DFT results

With HSE06 (partly with r2SCAN force constants) + T-matrix and Boltzmann transport, we obtain for a Fe-for-Al substitution in zinc-blende AlP (charge q = 0, 2S = 5, n_def = 1×10²⁰ cm⁻³) (remark: the same calculation in r2SCAN missed its lab check; leaves out scattering by the defect's spin or reorientation) a mode-averaged phonon-defect scattering rate at ν = 1 THz of 0.096 ns⁻¹, a mode-averaged phonon-defect scattering rate at ν = 1.5 THz of 0.58 ns⁻¹, a mode-averaged phonon-defect scattering rate at ν = 2 THz of 2.5 ns⁻¹, a mode-averaged phonon-defect scattering rate at ν = 3 THz of 54 ns⁻¹, a mode-averaged phonon-defect scattering rate at ν = 4 THz of 78 ns⁻¹ and a mode-averaged phonon-defect scattering rate at ν = 6 THz of 57 ns⁻¹.

Calculations on Se on N's site in beta-Si3N4 [P63/m] (2c (on the threefold axis) N site, charge -1, no free-carrier scattering, 1e20 defects/cm³) with HSE06 (partly with r2SCAN force constants) + T-matrix and Boltzmann transport (remark: the same calculation in r2SCAN missed its lab check on dopants that give free carriers; the defect's scattering is probably a little low; this method makes the pure crystal's conductivity far too high) yield a mode-averaged phonon-defect scattering rate at ν = 2 THz of 1.7 ns⁻¹, a mode-averaged phonon-defect scattering rate at ν = 3 THz of 25 ns⁻¹, a mode-averaged phonon-defect scattering rate at ν = 4 THz of 220 ns⁻¹, a mode-averaged phonon-defect scattering rate at ν = 6 THz of 180 ns⁻¹, a mode-averaged phonon-defect scattering rate at ν = 8 THz of 170 ns⁻¹ and a mode-averaged phonon-defect scattering rate at ν = 12 THz of 160 ns⁻¹.

Calculations on Mn on In's site in bixbyite In2O3 [Ia-3] (C2-symmetric In site, charge +2, 2 unpaired electrons, no free-carrier scattering, 1e20 defects/cm³) with HSE06 (partly with r2SCAN force constants) + T-matrix and Boltzmann transport (remark: the same calculation in r2SCAN missed its lab check on dopants that give free carriers; the defect's scattering is probably a little low; leaves out scattering by the defect's spin or reorientation) yield a mode-averaged phonon-defect scattering rate at ν = 0.5 THz of 0.067 ns⁻¹, a mode-averaged phonon-defect scattering rate at ν = 1 THz of 1.1 ns⁻¹, a mode-averaged phonon-defect scattering rate at ν = 1.5 THz of 5.8 ns⁻¹, a mode-averaged phonon-defect scattering rate at ν = 2 THz of 23 ns⁻¹, a mode-averaged phonon-defect scattering rate at ν = 3 THz of 130 ns⁻¹ and a mode-averaged phonon-defect scattering rate at ν = 4 THz of 110 ns⁻¹.

With r2SCAN + T-matrix and Boltzmann transport, we obtain for a Co-for-B substitution in zinc-blende BN (charge q = 0, 2S = 2, n_def = 1×10²⁰ cm⁻³) (remark: this method missed its lab check; leaves out scattering by the defect's spin or reorientation; rough, as its electronic state depends on the k-points; the force constants are rough) a mode-averaged phonon-defect scattering rate at ν = 3 THz of 1.2 ns⁻¹, a mode-averaged phonon-defect scattering rate at ν = 4 THz of 6.4 ns⁻¹, a mode-averaged phonon-defect scattering rate at ν = 6 THz of 310 ns⁻¹, a mode-averaged phonon-defect scattering rate at ν = 8 THz of 320 ns⁻¹, a mode-averaged phonon-defect scattering rate at ν = 12 THz of 140 ns⁻¹ and a mode-averaged phonon-defect scattering rate at ν = 16 THz of 140 ns⁻¹.

Calculations on Cd on Si's site in 4H-SiC [P63mc] (4H polytype, hexagonal (h) Si site, charge +1, 3 unpaired electrons, no free-carrier scattering, 1e20 defects/cm³) with HSE06 (partly with r2SCAN force constants) + T-matrix and Boltzmann transport (remark: the same calculation in r2SCAN missed its lab check on dopants that give free carriers; the defect's scattering is probably a little low; leaves out scattering by the defect's spin or reorientation; from a small supercell, whose images affect the defect strongly) yield a mode-averaged phonon-defect scattering rate at ν = 2 THz of 1.9 ns⁻¹, a mode-averaged phonon-defect scattering rate at ν = 3 THz of 45 ns⁻¹, a mode-averaged phonon-defect scattering rate at ν = 4 THz of 600 ns⁻¹, a mode-averaged phonon-defect scattering rate at ν = 6 THz of 55 ns⁻¹, a mode-averaged phonon-defect scattering rate at ν = 8 THz of 77 ns⁻¹ and a mode-averaged phonon-defect scattering rate at ν = 12 THz of 100 ns⁻¹.

Calculations on Sr on Ga's site in β-Ga2O3 [C2/m] (octahedral Ga site, charge -1, no free-carrier scattering, 1e20 defects/cm³) with PBEsol (partly with r2SCAN force constants) + T-matrix and Boltzmann transport (remark: the same calculation in r2SCAN missed its lab check on dopants that give free carriers; the defect's scattering is probably a little low; the longest shear waves are probably too slow) yield a mode-averaged phonon-defect scattering rate at ν = 1 THz of 1.1 ns⁻¹.

Calculations on a Te substitutional in diamond-cubic Ge [No. 227] (neutral charge state, defect density 1×10²⁰ cm⁻³) with HSE06 (partly with r2SCAN force constants) + T-matrix and Boltzmann transport (remark: the same calculation in r2SCAN missed its lab check; from a small supercell, whose images affect the defect strongly; the force constants are rough) yield a mode-averaged phonon-defect scattering rate at ν = 0.5 THz of 0.082 ns⁻¹, a mode-averaged phonon-defect scattering rate at ν = 1 THz of 1.5 ns⁻¹, a mode-averaged phonon-defect scattering rate at ν = 1.5 THz of 13 ns⁻¹, a mode-averaged phonon-defect scattering rate at ν = 2 THz of 83 ns⁻¹, a mode-averaged phonon-defect scattering rate at ν = 3 THz of 40 ns⁻¹ and a mode-averaged phonon-defect scattering rate at ν = 4 THz of 26 ns⁻¹.

With r2SCAN + T-matrix and Boltzmann transport, we obtain for an interstitial N atom in wurtzite BeO [No. 186] (-1 charge state, 1 × 10²⁰ defects per cm³, excluding phonon scattering by free carriers) (remark: this method missed its lab check on dopants that give free carriers; the defect's scattering is probably a little low) a mode-averaged phonon-defect scattering rate at ν = 3 THz of 2.9 ns⁻¹, a mode-averaged phonon-defect scattering rate at ν = 4 THz of 12 ns⁻¹, a mode-averaged phonon-defect scattering rate at ν = 6 THz of 220 ns⁻¹, a mode-averaged phonon-defect scattering rate at ν = 8 THz of 160 ns⁻¹, a mode-averaged phonon-defect scattering rate at ν = 12 THz of 130 ns⁻¹ and a mode-averaged phonon-defect scattering rate at ν = 16 THz of 120 ns⁻¹.